## amorphous phase of In-Ga-Zn-O with 2:1:2 cation stoichiometry, Ga atom (with a share of the trapped electrons; neighbours O at 1.86, 1.86 and 1.88 Å; nearest metal Ga at 2.39 Å; 2.31 Å from the defect) at interstitial H (charge -1; as a hydroxyl; nearest metals Ga at 2.3 Å, Ga at 2.5 Å, Ga at 2.6 Å, Zn at 2.6 Å and In at 2.6 Å)
r2SCAN results
remark: a learned potential made the glass; metals trap two of the electrons, and in HSE06 such forms are almost never as stable as charge +1; includes a lasting rearrangement of the glass
sphere-projected s population difference for the same atom (defective minus defect-free): 0.08

## amorphous In-Ga-Zn oxide (In:Ga:Zn = 3:2:1), O atom (bonded to 3 In; 2.34 Å from the defect) at interstitial H (charge -1; as H on metal; nearest metals Ga at 1.7 Å, In at 2.1 Å, In at 2.1 Å, In at 2.9 Å and Ga at 3.2 Å)
r2SCAN results
remark: not checked against measurements; a learned potential made the glass; usually not the lowest form at this charge; without the cell's charged background, about 0.2 eV higher per unit of positive charge; with the core hole its sign may differ
O 1s BE shift (initial state only) vs. mean O BE of the defect-free film: -0.23 eV
initial-state O 1s core-level shift (CLS) from the same atom's binding energy in the pristine structure: -0.28 eV